[PBE0-D3(BJ)//ωB97X-D3(BJ)] gas-phase abstraction pathway from MoO2Br2 + SiCl3 to MoO2Br + SiBrCl3 (remark: the same calculation in ωB97M-V missed its lab check on activation energies): activation enthalpy at 298 K (from separated reactants, doublet path) = -15.3 kJ/mol
[PBE0-D3(BJ)//ωB97X-D3(BJ)] gas-phase reaction Hf(CH3)2Cp2 + cyclo[OSiH2OSiH2] → Hf(OSiH2OSiH2CH3)(CH3)Cp2, second reactant: a molecular model of a siloxane ring of two Si; surface modeled: silica (remark: not checked against measurements): activation enthalpy at 298 K (from separated reactants, singlet path) = 4.4 kJ/mol
[ωB97M(2)//PBE0-D3(BJ)] gas-phase reaction Al(OtBu)3 → Al(OH)(OtBu)2 + Me2C=CH2 (remark: not checked against measurements): activation enthalpy at 298 K (one step) = 250.8 kJ/mol
[PBE0-D3(BJ)] gas-phase reaction InH2(NEt2) → InH2(NHEt) + C2H4 (remark: not checked against measurements): activation enthalpy at 298 K (one step) = 259.6 kJ/mol, activation entropy at 298 K and 1 bar (one step) = 3 J/(mol K)
[PBE0-D3(BJ)] gas-phase reaction BiH2(NHMe) → BiH3 + HN=CH2 (remark: not checked against measurements): activation enthalpy at 298 K (one step) = 277.5 kJ/mol, activation entropy at 298 K and 1 bar (one step) = -6 J/(mol K)
[ωB97M-V//PBE0-D3(BJ)] gas-phase reaction BH2Ph → BH + C6H6 (remark: not checked against measurements): activation enthalpy at 298 K (one step) = 415.2 kJ/mol, Gibbs energy of activation at 298 K and 1 bar (one step) = 410 kJ/mol, Gibbs energy of activation at 500 K and 1 bar (one step) = 407 kJ/mol, Gibbs energy of activation at 700 K and 1 bar (one step) = 404 kJ/mol
[PBE0-D3(BJ)] gas-phase reaction TaF4(OiPr) → TaF4(OH) + propene (remark: not checked against measurements): activation enthalpy at 298 K (one step) = 181.8 kJ/mol, activation entropy at 298 K and 1 bar (one step) = -9 J/(mol K)
[PW6B95-D3(BJ)//ωB97X-D3(BJ)] gas-phase abstraction pathway from Ga(CH3)3 + CH3 to Ga(CH2)(CH3)2 + CH4 (remark: the same calculation in ωB97M-V missed its lab check on activation energies): activation enthalpy at 298 K (from separated reactants, doublet path) = 37.5 kJ/mol
[PW6B95-D3(BJ)//ωB97X-D3(BJ)] gas-phase formation of Ti(SiCl3)Cl3 and HCl from TiCl4 and SiHCl3 by silylation (remark: not checked against measurements): activation enthalpy at 298 K (from separated reactants, singlet path) = 190.9 kJ/mol
[CCSD(T)//PBE0-D3(BJ)] the gas-phase reaction TiCp2Cl2 + HF → TiCp2FCl + HCl (remark: not checked against measurements; the barrier from the reactants' complex may be much higher): activation enthalpy at 298 K (one step, from separated reactants) = 46.6 kJ/mol
[PW6B95-D3(BJ)//ωB97X-D3(BJ)] gas-phase silylation Co(tmeda)Cl2 + SiH4 → Co(tmeda)(SiH3)Cl + HCl, tmeda: tetramethylethylenediamine (remark: not checked against measurements; the saddle lies below the separated products): activation enthalpy at 298 K (from separated reactants, quartet path) = 146.5 kJ/mol
[PBE0-D3(BJ)] the gas-phase reaction Be(OtBu)2 → Be(OH)(OtBu) + Me2C=CH2 (remark: not checked against measurements): activation enthalpy at 298 K (one step) = 250.1 kJ/mol, activation entropy at 298 K and 1 bar (one step) = 11 J/(mol K)
[r2SCAN-D4//PBE0-D3(BJ)] gas-phase reaction B(OEt)3 + H2S → B(OEt)2(SH) + EtOH (remark: not checked against measurements; the barrier from the reactants' complex may be much higher): activation enthalpy at 298 K (one step, from separated reactants) = 98.9 kJ/mol
[r2SCAN-D4//PBE0-D3(BJ)] gas-phase reaction SbH2(NiPr2) → SbH + HNiPr2 (remark: not checked against measurements; the products need a change of spin): activation enthalpy at 298 K (one step) = 146.3 kJ/mol
[r2SCAN-D4//PBE0-D3(BJ)] gas-phase reaction Co(acac)(CO)2 + H2 → CoH(CO)2 + Hacac, acac: acetylacetonato (remark: not checked against measurements; the saddle lies below the separated products; a ground state's spin is unsure; oxidative addition wasn't searched): activation enthalpy at 298 K (one step, from separated reactants) = 88.2 kJ/mol
[ωB97M-V//ωB97X-D3(BJ)] gas-phase abstraction Ru(Me-amd)2(CO)2 + H → Ru(CH3NC(CH3)NCH2)(Me-amd)(CO)2 + H2, Me-amd: N,N'-dimethylacetamidinate (remark: this method missed its lab check on activation energies): activation enthalpy at 298 K (from separated reactants, doublet path) = 7.0 kJ/mol
[ωB97M(2)//PBE0-D3(BJ)] gas-phase reaction Se(NEt2)2 + H2O → Se(NEt2)(OH) + HNEt2 (remark: not checked against measurements; the barrier from the reactants' complex may be much higher): activation enthalpy at 298 K (one step, from separated reactants) = 123.6 kJ/mol
[ωB97M(2)//ωB97M-V] the gas-phase reaction AlHMe2 + HF → AlMe2F + H2 (remark: not checked against measurements; the reactants first form a complex; the barrier from the reactants' complex may be much higher): activation enthalpy at 298 K (one step, from separated reactants) = -35.5 kJ/mol
[PBE0-D3(BJ)] gas-phase reaction La(NEtMe)3 → LaH(NEtMe)2 + MeN=CHMe (remark: not checked against measurements; the saddle lies below the separated products): activation enthalpy at 298 K (one step) = 95.4 kJ/mol, activation entropy at 298 K and 1 bar (one step) = -5 J/(mol K)
[r2SCAN-D4//ωB97X-D3(BJ)] gas-phase addition reaction of RuOF4 with NH3 giving Ru(NH2)(OH)F4 (remark: not checked against measurements; spin-contaminated): activation enthalpy at 298 K (from separated reactants, triplet path) = 67.6 kJ/mol
[PW6B95-D3(BJ)//ωB97X-D3(BJ)] the gas-phase abstraction WCl6 + CH3 → WCl5 + CH3Cl (remark: the same calculation in ωB97M-V missed its lab check on activation energies; strong spin-orbit coupling is left out): activation enthalpy at 298 K (from separated reactants, doublet path) = -12.5 kJ/mol
[CCSD(T)//PBE0-D3(BJ)] gas-phase reaction Si(iPr)(OMe)3 → SiH(OMe)3 + propene (remark: not checked against measurements): activation enthalpy at 298 K (one step) = 349.9 kJ/mol
[ωB97M-V//PBE0-D3(BJ)] gas-phase reaction GaMe2(nBu) → GaHMe2 + C4H8, C4H8: 1-butene (remark: this method missed its lab check): activation enthalpy at 298 K (one step) = 137.8 kJ/mol, Gibbs energy of activation at 298 K and 1 bar (one step) = 141 kJ/mol, Gibbs energy of activation at 500 K and 1 bar (one step) = 142 kJ/mol, Gibbs energy of activation at 700 K and 1 bar (one step) = 142 kJ/mol
[ωB97M(2)//ωB97M-V] gas-phase reaction In(OEt) → InH + MeCHO (remark: not checked against measurements; the saddle lies below the separated products): activation enthalpy at 298 K (one step) = 134.2 kJ/mol
[CCSD(T)//PBE0-D3(BJ)] the gas-phase reaction ReO3Me + NH3 → ReO3(NH2) + CH4 (remark: not checked against measurements; the barrier from the reactants' complex may be much higher): activation enthalpy at 298 K (one step, from separated reactants) = 168.6 kJ/mol
[CCSD(T)//PBE0-D3(BJ)] gas-phase reaction SeH(NCO) → Se + HNCO (remark: not checked against measurements; the products need a change of spin): activation enthalpy at 298 K (one step) = 175.7 kJ/mol
[PBE0-D3(BJ)] gas-phase reaction GaH2(OEt) → GaH2(OH) + C2H4 (remark: not checked against measurements): activation enthalpy at 298 K (one step) = 256.4 kJ/mol, activation entropy at 298 K and 1 bar (one step) = 0 J/(mol K)
[PW6B95-D3(BJ)//ωB97X-D3(BJ)] gas-phase ligand-exchange reaction Al(CH3)2Cl + SiH2Cl2 → AlH(CH3)Cl + SiHCl2CH3 (remark: not checked against measurements): activation enthalpy at 298 K (from separated reactants, singlet path) = 69.0 kJ/mol
[ωB97M(2)//PBE0-D3(BJ)] gas-phase reaction SiMe(NMe2)3 + HF → SiF(NMe2)3 + CH4 (remark: not checked against measurements; the barrier from the reactants' complex may be much higher): activation enthalpy at 298 K (one step, from separated reactants) = 151.1 kJ/mol
[CCSD(T)//PBE0-D3(BJ)] the gas-phase reaction TiCp2(NMe2)2 → TiCp2H(NMe2) + MeN=CH2 (remark: not checked against measurements): activation enthalpy at 298 K (one step) = 198.5 kJ/mol
[CCSD(T)//ωB97X-D3(BJ)] gas-phase ligand-exchange reaction TiF4 + Si2H6 → TiHF3 + SiH3SiH2F (remark: not checked against measurements; its basis overbinds saddles with such heavy atoms, so the barrier is probably too low): activation enthalpy at 298 K (from separated reactants, singlet path) = 106.3 kJ/mol
[CCSD(T)//PBE0-D3(BJ)] gas-phase reaction SiCl3(NiPr2) → SiCl3(NHiPr) + propene (remark: not checked against measurements): activation enthalpy at 298 K (one step) = 286.1 kJ/mol